DFT results

Task: estimate the PET-OMat-S (machine-learned potential) result for Ni<sub>3</sub>Cu<sub>2</sub>Al<sub>5</sub> [Cmmm].
Answer: bulk modulus 141 GPa

Q: What does hybrid DFT (HSE06) give for the (110) face of KBaSb [F-43m] (11.5 Å thick film)?
A: The calculated smallest direct gap is 1.436 eV.

Task: estimate the DFT (LDA) result for a neutral Te vacancy (site 3 of 3) in Ga8Te3Se4S [Pm] (32-atom cell, from the pure elements) (remark: doubtful: it includes the strain energy of another functional's geometry).
Answer: formation energy 2.53 eV

Task: estimate the HSE03+SOC result for a neutral lanthanum antisite on the scandium site (next to 12 Al and 4 Sc) in LaSc<sub>3</sub>Al<sub>8</sub> [Cm] (calculated in a cell of 36 atoms).
Answer: density of states within about 0.4 eV of the Fermi level 0.489 states/eV per atom

Q: What does r2SCAN-L give for MgSc3Fe2 [P4/mmm]?
A: The density of states within about 0.2 eV of the Fermi level is 0.888 states/eV per atom.

Task: estimate the HSE06+D3(BJ) result for SiSSe [P-1].
Answer: calculated widest gap near the Fermi level 3.699 eV and calculated gap between filled and empty levels 3.699 eV

Q: What does hybrid DFT (HSE06) give for cadmium at the copper position in Cu<sub>2</sub>MnZrS<sub>4</sub> [Fmm2] (1 out of 8)?
A: The calculated widest gap near the Fermi level is 1.271 eV, the calculated gap between filled and empty levels is 0.806 eV, the net spin moment of the cell is 1 μB and the largest spin moment on one atom is 4.450 μB.

Task: estimate the GAM result for MgPdGa [Pnma].
Answer: density of states within about 0.4 eV of the Fermi level 0.321 states/eV per atom